{"compound": "InGaZnO4 (amorphous, low density, 4.75 g/cm³)", "system": "O atom (bonded to 1 In, 1 Ga and 1 Zn; to 1 Ga and 2 Zn without the defect; 2.65 Å from the defect) at an O vacancy (charge 0; the missing O was bonded to 2 In and 1 Ga; nearest metals In at 1.5 Å, Ga at 1.9 Å, Zn at 3.0 Å, In at 3.1 Å and Ga at 3.4 Å)", "method": "HSE06 on r2SCAN geometries", "remark": "such values missed their lab check; a learned potential made the glass; includes a lasting rearrangement of the glass", "quadrupole coupling C_Q of ¹⁷O [MHz]": 5.36}